the gas-phase reaction Sb(NMe2)3 → Sb(NMe2)2 + NMe2; ωB97M-V//PBE0-D3(BJ) (remark: not checked against measurements); bond dissociation enthalpy at 298 K 230.6 kJ/mol; Gibbs energy of reaction at 298 K and 1 bar 169 kJ/mol; Gibbs energy of reaction at 500 K and 1 bar 128 kJ/mol; Gibbs energy of reaction at 700 K and 1 bar 88 kJ/mol
gas-phase reaction IrCl(CO)2 → Ir(CO)2 + Cl; ωB97M(2)//PBE0-D3(BJ) (remark: not checked against measurements; spin-orbit coupling is treated only roughly); bond dissociation enthalpy at 298 K 389.6 kJ/mol
gas-phase reaction AlBr3(NMe3) → AlBr3 + NMe3; CCSD(T)//PBE0-D3(BJ); bond dissociation enthalpy at 298 K 183.0 kJ/mol
gas-phase reaction MoEt4 → MoEt3 + Et; r²SCAN-D4//PBE0-D3(BJ); bond dissociation enthalpy at 298 K 233.8 kJ/mol
gas-phase reaction SeBr2 → SeBr + Br; ωB97M(2)//PBE0-D3(BJ); bond dissociation enthalpy at 298 K 195.0 kJ/mol
the gas-phase reaction ZnH(OEt) → ZnH + OEt; r²SCAN-D4//PBE0-D3(BJ) (remark: not checked against measurements); bond dissociation enthalpy at 298 K 345.3 kJ/mol
gas-phase reaction In(guan)3 → In(guan)2 + guan, guan: N,N'-diisopropyl-2-dimethylamidoguanidinato; r²SCAN-D4//PBE0-D3(BJ) (remark: not checked against measurements); bond dissociation enthalpy at 298 K 299.5 kJ/mol
the gas-phase reaction BH2(NHtBu) → BH2 + NHtBu; ωB97M(2)//PBE0-D3(BJ) (remark: not checked against measurements); bond dissociation enthalpy at 298 K 578.0 kJ/mol
gas-phase reaction InMe2(OCH2CF3) → InMe2 + OCH2CF3; CCSD(T)//PBE0-D3(BJ) (remark: not checked against measurements); bond dissociation enthalpy at 298 K 370.1 kJ/mol
gas-phase reaction Mg(nPr)Cl → MgCl + nPr; PBE0-D3(BJ) (remark: not checked against measurements); bond dissociation enthalpy at 298 K 227.7 kJ/mol; reaction entropy at 298 K and 1 bar 156 J/(mol K)
gas-phase reaction Be(NEtMe)2 → Be(NEtMe) + NEtMe; CCSD(T)//PBE0-D3(BJ) (remark: not checked against measurements); bond dissociation enthalpy at 298 K 434.7 kJ/mol
the gas-phase reaction MoCl5(NCMe) → MoCl5 + MeCN, NCMe: acetonitrile; ωB97M(2)//PBE0-D3(BJ) (remark: this method missed its lab check); bond dissociation enthalpy at 298 K 65.2 kJ/mol
gas-phase reaction Pt(C2H4)(CO)3 → Pt(CO)3 + C2H4; r²SCAN-D4//PBE0-D3(BJ) (remark: not checked against measurements); bond dissociation enthalpy at 298 K 34.5 kJ/mol
gas-phase reaction LaI3 → LaI2 + I; CCSD(T)//PBE0-D3(BJ) (remark: not checked against measurements); bond dissociation enthalpy at 298 K 373.0 kJ/mol
gas-phase reaction AlCl2(NHMe) → AlCl2 + NHMe; CCSD(T)//PBE0-D3(BJ) (remark: not checked against measurements); bond dissociation enthalpy at 298 K 419.3 kJ/mol
the gas-phase reaction Mo(PhEt)(CO)3 → Mo(CO)3 + PhEt, PhEt: ethylbenzene; PBE0-D3(BJ) (remark: not checked against measurements); bond dissociation enthalpy at 298 K 258.8 kJ/mol; reaction entropy at 298 K and 1 bar 187 J/(mol K)
gas-phase reaction AlMe(NH2)2 → AlMe(NH2) + NH2; ωB97M-V//PBE0-D3(BJ) (remark: not checked against measurements); bond dissociation enthalpy at 298 K 460.2 kJ/mol; Gibbs energy of reaction at 298 K and 1 bar 411 kJ/mol; Gibbs energy of reaction at 500 K and 1 bar 378 kJ/mol; Gibbs energy of reaction at 700 K and 1 bar 346 kJ/mol
gas-phase reaction Ga(dmp) → Ga + dmp, dmp: 3-dimethylaminopropyl; r²SCAN-D4//PBE0-D3(BJ) (remark: not checked against measurements); bond dissociation enthalpy at 298 K 275.3 kJ/mol
gas-phase reaction Ir(OAc)3 → Ir(OAc)2 + OAc; PBE0-D3(BJ) (remark: not checked against measurements); bond dissociation enthalpy at 298 K 309.5 kJ/mol; reaction entropy at 298 K and 1 bar 201 J/(mol K)
gas-phase reaction Fe(EtCp)2 → Fe(EtCp) + EtCp; ωB97M-V//PBE0-D3(BJ) (remark: not checked against measurements; unsure, as CCSD(T) disagrees; a ground state's spin is unsure); bond dissociation enthalpy at 298 K 422.4 kJ/mol; Gibbs energy of reaction at 298 K and 1 bar 349 kJ/mol; Gibbs energy of reaction at 500 K and 1 bar 298 kJ/mol; Gibbs energy of reaction at 700 K and 1 bar 248 kJ/mol
the gas-phase reaction In(OtBu) → In + OtBu; ωB97M-V//PBE0-D3(BJ) (remark: not checked against measurements; spin-orbit coupling is treated only roughly); bond dissociation enthalpy at 298 K 336.4 kJ/mol; Gibbs energy of reaction at 298 K and 1 bar 302 kJ/mol; Gibbs energy of reaction at 500 K and 1 bar 277 kJ/mol; Gibbs energy of reaction at 700 K and 1 bar 251 kJ/mol
gas-phase reaction LiCp → Li + Cp; ωB97M-V//PBE0-D3(BJ) (remark: not checked against measurements); bond dissociation enthalpy at 298 K 365.1 kJ/mol; Gibbs energy of reaction at 298 K and 1 bar 320 kJ/mol; Gibbs energy of reaction at 500 K and 1 bar 289 kJ/mol; Gibbs energy of reaction at 700 K and 1 bar 259 kJ/mol
the gas-phase reaction GeMe3(OtBu) → GeMe2(OtBu) + Me; PBE0-D3(BJ); bond dissociation enthalpy at 298 K 321.9 kJ/mol; reaction entropy at 298 K and 1 bar 168 J/(mol K)
gas-phase reaction Y(OSiMe3)3 → Y(OSiMe3)2 + OSiMe3; ωB97M-V//PBE0-D3(BJ) (remark: not checked against measurements); bond dissociation enthalpy at 298 K 540.5 kJ/mol; Gibbs energy of reaction at 298 K and 1 bar 496 kJ/mol; Gibbs energy of reaction at 500 K and 1 bar 463 kJ/mol; Gibbs energy of reaction at 700 K and 1 bar 429 kJ/mol